LiLu4MgPt4Bi5 in #156
functional: DFT-r2SCAN
bulk elastic modulus: 79 GPa

AlWSi2ON4F in #160
functional: DFT-r2SCAN
G: 55 GPa
Young's modulus E: 137 GPa

Hf7Cu10 in #64
functional: r2SCAN, Reuss's bound at 300 K
r2SCAN-calculated K_Reuss at 300 K: 141.4 GPa

LuSe2 in #71
functional: DFT-r2SCAN
lowest plasma energy ħω_p over all polarisations: 0.82 eV
intermediate-to-maximum principal plasma frequency ratio: 0.33
flat-surface solar absorptance: 59 %
plasmonic FOM (−Re ε/Im ε) at 1064 nm: 1.12
optical reflectivity at a wavelength of 1064 nm: 45 %
absolute reflectance anisotropy between polarizations at 1064 nm: 65 points

ScNb3O6 in #182
functional: DFT-r2SCAN
direction-averaged CLTE at 300 K (full QHA with r2SCAN): 6.0 ppm/K
degree of cancellation of the positive thermal expansivity contribution by negative-γ phonon modes at T = 300 K (r2SCAN meta-GGA): 0.00 %
r2SCAN-calculated κph/CLTE at T = 300 K: 4.41 MW/m

Cd3In2Si2P4S4 in #81
functional: Meep, on r2SCAN with the gap of HSE06
zone efficiency of a planar lens at 633 nm: 78 %

BaMg6Si2As2 in #166, temperature: 300
functional: DFT-r2SCAN
κph ∥ c (300 K, BTE, r2SCAN): 3.04 W/m·K

ordered Mg0.5Zn0.5Te in #122
functional: r2SCAN+rVV10
computed energy gap: 2.4 eV